Compound  Space group  Functional  Calculated band gap E<sub>g</sub> [eV]
tolovkite (IrSbS)  No. 198  LDA (VWN)  1.40